Calculated properties

As4 Cd1 Ge2 Mg1 (#17), 2 + 2 superlattice
functional: DFT-PBE
formation energy: -0.2 eV atom⁻¹

HgZnSeS (P3m1)
functional: DFT-r2SCAN
mass density: 6.438 g/cm3
mean nearest-neighbour distance: 2.421 Å
a-axis lattice constant: 4.083 Å
unit-cell parameter c: 6.734 Å
mean interatomic distance between sulfur and its 4 nearest neighbouring atoms: 2.497 Å

Ba1 O6 Sr1 Ti2 (#123), 2 + 2 superlattice
functional: PET-OMat-S (machine-learned potential)
volume: 13 Å^3/atom

In1 Te1, free-standing 2D crystal, two layers, turned 180°, Te over In
functional: r²SCAN+D3(BJ)
electron affinity (EA): 4.1 eV

S2 Zr1, free-standing 2D crystal
functional: SCAN
remark: doubtful: it includes the strain energy of another functional's geometry
formation energy: -1.8 eV atom⁻¹

C2 Si1 W1 (#186)
functional: SCAN
density of states N(E) averaged over approximately E_F ± 0.4 eV: 0.417 states/eV per atom

C4 Hf1 Nb1 Ta2 V2 (#6), 1 + 1 superlattice
functional: DFT-PBE
volume: 12 Å^3/atom

Ge1 Si3 Ta2 Ti2 (#47), 1 + 1 superlattice
functional: PET-MAD-S 1.6 (machine-learned potential)
volume: 15 Å^3/atom

Ge4 Hf1 Ti2 Zr1 (#25), 2 + 2 superlattice
functional: DFT (LDA)
formation energy: -0.6 eV atom⁻¹

PdPtCd4Zn2 (Pmm2), 1 + 1 superlattice
functional: DFT-r2SCAN
volume: 17 Å^3/atom

Al2 Sb2 Sc1 V1 (#22)
functional: DFT-r2SCAN
remark: doubtful: it includes the strain energy of another functional's geometry
formation energy: -0.2 eV atom⁻¹

HfCd2 (Fd-3m)
functional: DFT-PBEsol
mass density: 11.06 g/cm3
mean nearest-neighbour distance: 2.936 Å
a-axis lattice constant: 7.853 Å
mean interatomic distance between cadmium and its 6 nearest neighbouring atoms: 2.776 Å